DFT results

| Crystal | Functional | Remark | Result |
|---|---|---|---|
| an O vacancy holding two H in amorphous Ga-Zn oxide (Ga:Zn = 1:2) | DD-PBE0 | a learned potential made the glass; not checked against measurements | standard deviation over sites of the lowest single-hop barrier (charge 0, H moves among the metals) 0.33 eV; standard deviation over sites of the lowest single-hop barrier (charge 0, from two H on metals to one H on metal and a hydroxyl) 0.34 eV; standard deviation over sites of the lowest single-hop barrier (charge 0, from two H on metals to H2) 0.45 eV |
| interstitial H in loosely packed, low-density amorphous InGaZnO₄ (4.75 g/cm³) | HISS | a learned potential made the glass; not checked against measurements | standard deviation over sites of the lowest single-hop barrier (charge +1, the proton moves to another O) 0.29 eV |
| interstitial H in amorphous In-Ga oxide (In:Ga = 1:2) | HISS | a learned potential made the glass; not checked against measurements; in r2SCAN it would probably ionise first at some sites; a larger cell would probably lower r2SCAN's barrier at most sites | standard deviation over sites of the lowest single-hop barrier (charge -1, from H on metal to a hydroxyl) 0.55 eV |
| H_i defect in amorphous In-Zn oxide, cation ratio In:Zn = 1:2 | HISS | a learned potential made the glass; not checked against measurements; in r2SCAN it would probably ionise first at some sites; a larger cell would probably lower r2SCAN's barrier at some sites | standard deviation over sites of the lowest single-hop barrier (charge -1, H moves among the metals) 0.40 eV |
| H_O (one H on an O site) in amorphous In-Ga-Zn oxide with In:Ga:Zn = 5:1:3 | DFT-r2SCAN | a learned potential made the glass; not checked against measurements; in r2SCAN it would probably ionise first at some sites | standard deviation over sites of the lowest single-hop barrier (charge +1, H moves among the metals) 0.77 eV; standard deviation over sites of the lowest single-hop barrier (charge +1, from H on metal to a hydroxyl) 0.24 eV |
| interstitial hydrogen in amorphous indium gallium zinc oxide (In:Ga:Zn = 3:1:1) | DD-PBE0 | a learned potential made the glass; not checked against measurements | standard deviation over sites of the lowest single-hop barrier (charge +1, the proton moves to another O) 0.23 eV |
| O-vacancy defect in an a-Ga-Zn-O film composition of Ga:Zn = 1:1 (atomic) | HISS | a learned potential made the glass; not checked against measurements | standard deviation over sites of the lowest single-hop barrier (charge +2, the vacancy moves) 0.43 eV |
| an O vacancy in amorphous In-Ga-Zn oxide (In:Ga:Zn = 4:1:1) | HISS | a learned potential made the glass; not checked against measurements | standard deviation over sites of the lowest single-hop barrier (charge +2, the vacancy moves) 0.23 eV |
| interstitial hydrogen in amorphous indium gallium zinc oxide (In:Ga:Zn = 2:1:1) | HISS | a learned potential made the glass; not checked against measurements; in r2SCAN it would probably ionise first at some sites | standard deviation over sites of the lowest single-hop barrier (charge -1, H moves among the metals) 0.33 eV |
| interstitial H in amorphous In-Ga oxide (In:Ga = 1:5) | DFT-r2SCAN | a learned potential made the glass; not checked against measurements | standard deviation over sites of the lowest single-hop barrier (charge +1, the proton moves to another O) 0.34 eV |
| interstitial hydrogen in amorphous indium gallium zinc oxide (In:Ga:Zn = 5:1:6) | DD-PBE0 | a learned potential made the glass; not checked against measurements; in r2SCAN it would probably ionise first at some sites | standard deviation over sites of the lowest single-hop barrier (charge -1, H moves among the metals) 0.38 eV |
| H_i defect in amorphous In-Zn oxide, cation ratio In:Zn = 2:1 | HSE06 (relaxed in HSE06) | a learned potential made the glass; not checked against measurements; only 9 of 32 sites gave a value; in r2SCAN it would probably ionise first at most sites; a larger cell would probably lower r2SCAN's barrier at most sites | standard deviation over sites of the lowest single-hop barrier (charge -1, from H on metal to a hydroxyl) 0.38 eV |